Calculated properties

ordered In$_{0.5}$Al$_{0.5}$P, (11-20)-cut slab, about 8 Å thick ({110} on the underlying cubic axes) by HSE03 -> CBM depth below vacuum 3.86 eV
rhombohedral Bi (R-3m), (11-20) surface, 13.8 Å film by PBE -> ⟨d$_{NN}$⟩ 3.058 Å, slab thickness between the outermost nuclei 11.29 Å, shortest interatomic distance 3.052 Å
cubic intermetallic FeCoAl$_{2}$ (#225) by r2SCAN (remark: doubtful) -> density of states within about 0.4 eV of the Fermi energy 0.566 states/eV per atom
NaAu2 (Fd-3m), neutral Au vacancy, 24-atom cell, Na-rich by PBEsol (remark: doubtful: it includes the strain energy of another functional's geometry) -> formation enthalpy 0.91 eV
TiAl2 (Cmmm), (010) surface, 12.1 Å film by PBE -> density of states within about 0.2 eV of the Fermi energy 0.465 states/eV per atom
monoclinic O10 Sb1 Ta3 (#6), neutral vacancy on the oxygen sublattice (VO) (site 8 of 10), 28-atom cell, from the pure elements by PBEsol -> formation enthalpy 1.96 eV
(010)-oriented monoclinic As1 B2 N1 surface (#12), 5.3 Å film by PBE+D3(BJ) -> IP 5.09 eV
(11-20)-oriented trigonal intermetallic CoCuGa$_{3}$ surface (#156), 8.2 Å film by SevenNet-0 (machine-learned potential) -> surface formation energy 0.81 J/m^2